crystal  symmetry  system  method  remark  result
BaZnOTe  P6_3mc  point defect Cu_Zn  r²SCAN, against HSE06's band edges  -  defect's donor level, below the conduction-band bottom 2.76 eV; defect's acceptor level, above the valence-band top 0.81 eV; defect's deepest level, from the nearer band edge 0.81 eV
AcNi2As2  P4/nmm  -  DFT-r2SCAN  -  shear modulus 57 GPa; Young's modulus 147 GPa
TiTa2O6(110) slab  P4_2/mnm  -  DFT-r2SCAN  -  surface energy 0.84 J/m²
Ca3Pd15Ag2  Cmmm  (601) surface  DFT-r2SCAN  -  surface energy 1.33 J/m²
HfTa3Ge2C3  P3m1  -  r²SCAN+rVV10  -  volume 13.4 Å³ per atom
Mg7Zn8AlOF31  Cmm2  -  r²SCAN+rVV10  -  magnetic moment 0.00 μB per atom
BeZn5P4  Pmmn  -  DFT-r2SCAN  -  shear modulus 42 GPa; Young's modulus 108 GPa
Cs2In2Sb2As  P21/c  -  r²SCAN+rVV10  -  formation energy -0.56 eV per atom
Ti11Ta7Sn9C12  Cm  -  DFT-r2SCAN  -  volume 14.5 Å³ per atom
Rb3YF6  Ia-3  -  DFT-HSE06  -  calculated band gap 7.78 eV
CuB2C8N8  C2/m  -  r²SCAN+rVV10  -  shear modulus 9 GPa; Young's modulus 23 GPa
CsTlGa2S4  C2/c  -  DFT-r2SCAN  -  magnetic moment 0.00 μB per atom
BiGe16Te15  R-3m  -  r²SCAN+rVV10  -  formation energy -0.05 eV per atom
Gd12Al17Si3O45N3  P1  -  DFT-r2SCAN  -  formation energy -3.35 eV per atom
Na3AsTe3  P213  -  r²SCAN+rVV10  -  density 4.17 g/cm³; energy above competing phases 10 meV/atom; cohesive energy 2.71 eV/atom
Ho2MgTe4  Fd-3m  -  DFT-r2SCAN  -  density 5.90 g/cm³; energy above competing phases 9 meV/atom
Li12Zr26N39  P-3  -  DFT-r2SCAN  -  volume 12.1 Å³ per atom
BiInWO6  Pca21  -  r²SCAN+rVV10  -  bulk modulus 111 GPa
V5Ge3  I4/mcm  -  DFT-r2SCAN  -  largest atomic moment 1.05 μB; magnetisation 0.00 T; size of the spin polarisation at Fermi level 0.00 %; lead of parallel spins over the best other order -20 meV per magnetic atom
La16O23(O2)  P1  -  DFT-r2SCAN  -  shear modulus 42 GPa; Young's modulus 113 GPa
Zn9Ge8Ta2O30  R-3  -  DFT-r2SCAN  -  calculated least direct gap 3.42 eV
Al2Si34C35O  Fmm2  -  the study of doping limits (r²SCAN, against HSE06's band edges)  -  p-type doping limit above the valence-band top 0.70 eV; n-type doping limit below the conduction-band bottom 0.85 eV; lower doping limit 0.70 eV
CsSi  C2/c  -  G0W0 from r²SCAN  -  calculated band gap by G0W0 2.55 eV
BiGeBO5  P3_1  -  DFT-r2SCAN  -  bulk modulus 135 GPa
MgZn2N2  P-3m1  -  DFT-HSE06  -  magnetic moment 0.00 μB per atom
HfReO4(AsO4)  P2_1/m  -  r²SCAN+rVV10  -  volume 17.6 Å³ per atom
ReRh  Pmma  -  DFT-PBEsol  -  mean energy of a set of vacancies 2.91 eV
NiPt4Sb4  P6_3/mmc  -  DFT-r2SCAN  -  volume 19.3 Å³ per atom
SrLu2O4(131) slab  Cmcm  -  DFT-r2SCAN  -  surface energy 1.19 J/m²
KLa2AlSe5  I4/mcm  -  DFT-r2SCAN  -  volume 27.6 Å³ per atom
CuNiF6  R-3  (0001) surface  r²SCAN+U+rVV10  -  surface energy 1.13 J/m²
LuCuO3(111) slab  Pnma  -  r²SCAN+U+rVV10  may be polar  surface energy 1.75 J/m²